According to PBEsol, ordered Ta0.5Nb0.5N (space group P-6, no. 174) has an incompressibility of 317 GPa.